Calculated properties

We ran hybrid DFT (HSE06) on F on O's site next to a vacancy of O in wurtzite ZnO in P63mc and found that its metastable transition level ε(2+/3+) measured from the VBM is 1.54 eV, its metastable transition level ε(2+/3+) measured down from the CBM is 0.99 eV, its metastable transition level ε(1+/2+) measured from the VBM is 0.84 eV and its metastable transition level ε(1+/2+) measured down from the CBM is 1.69 eV.

We ran hybrid DFT (HSE06) on a strontium–lanthanum defect pair (Sr_Hf–La_Hf) in HfZrO4 (HZO) in Pc (atomically ordered alloy) (remark: the host may rearrange around La_Hf–Sr_Hf(-1)) and found that its metastable transition level ε(2-/1-) measured from the VBM is 1.57 eV and its metastable transition level ε(2-/1-) measured down from the CBM is 4.01 eV.

We ran hybrid DFT (HSE06) on N on O's site next to N on O's site in theta-Al2O3 in C2/m and found that its metastable transition level ε(2-/1-) measured from the VBM is 3.35 eV and its metastable transition level ε(2-/1-) measured down from the CBM is 3.22 eV.

We ran hybrid DFT (HSE06) on Mg on Al's site next to a vacancy of Al in wurtzite AlN in P63mc (remark: Mg_Al–v_Al can rearrange into a lower defect) and found that its metastable transition level ε(0/1+) measured from the VBM is 0.33 eV and its metastable transition level ε(0/1+) measured down from the CBM is 5.27 eV.

When a fluorine–carbon defect pair (F_i–C_O) in monoclinic zirconia in P2_1/c is calculated with DFT (r2SCAN) (remark: C_O–F_i(-1) can rearrange into a lower defect; the host may rearrange around C_O–F_i(-1); C_O–F_i can rearrange into a lower defect), the metastable transition level ε(2-/1-) measured from the VBM is 3.55 eV.

When a lithium–carbon defect pair (Li_i–C_O) in monoclinic hafnium oxide in P2_1/c is calculated with hybrid DFT (HSE06), the metastable transition level ε(3+/4+) measured from the VBM is 2.60 eV, the metastable transition level ε(3+/4+) measured down from the CBM is 3.08 eV, the metastable transition level ε(2+/3+) measured from the VBM is 2.63 eV, the metastable transition level ε(2+/3+) measured down from the CBM is 3.06 eV, the metastable transition level ε(1+/2+) measured from the VBM is 2.57 eV and the metastable transition level ε(1+/2+) measured down from the CBM is 3.12 eV.

We ran DFT (r2SCAN) on a vacancy–lithium defect pair (V_N–Li_Ga) in GaN (gallium nitride) and found that its metastable transition level ε(0/1+) measured from the VBM is 0.75 eV and its metastable transition level ε(1-/0) measured from the VBM is 0.64 eV.

We ran hybrid DFT (HSE06) on N on O's site next to a vacancy of O in hexagonal La2O3 in P-3m1 (remark: N_O–v_O(+6) has rearranged away from the named sites; N_O–v_O(+6) may not be converged; a level of N_O–v_O may be missing) and found that its metastable transition level ε(5+/6+) measured from the VBM is 1.65 eV and its metastable transition level ε(5+/6+) measured down from the CBM is 3.65 eV.

We ran hybrid DFT (HSE06) on a vacancy–beryllium defect pair (V_In–Be_In) in InP (indium phosphide) (remark: Be_In–v_In can rearrange into a lower defect) and found that its metastable transition level ε(2-/1-) measured from the VBM is 0.75 eV, its metastable transition level ε(2-/1-) measured down from the CBM is 0.60 eV, its metastable transition level ε(3-/2-) measured from the VBM is 1.00 eV and its metastable transition level ε(3-/2-) measured down from the CBM is 0.35 eV.

When a copper–carbon defect pair (Cu_i–C_Si) in Si (silicon) is calculated with DFT (r2SCAN) (remark: C_Si–Cu_i(0) is lower with its parts further apart; the host may rearrange around C_Si–Cu_i(-1)), the metastable transition level ε(1-/0) measured from the VBM is 0.80 eV.

When interstitial O next to interstitial O in 4H-SiC in P63mc is calculated with hybrid DFT (HSE06), the metastable transition level ε(0/1+) measured from the VBM is 0.34 eV, the metastable transition level ε(0/1+) measured down from the CBM is 2.80 eV, the metastable transition level ε(2-/1-) measured from the VBM is 0.80 eV and the metastable transition level ε(2-/1-) measured down from the CBM is 2.34 eV.

We ran DFT (r2SCAN) on a vacancy–vacancy defect pair (V_Zn–V_Te) in ZnTe (zinc telluride) and found that its metastable transition level ε(1-/0) measured from the VBM is 1.78 eV and its metastable transition level ε(2-/1-) measured from the VBM is 0.75 eV.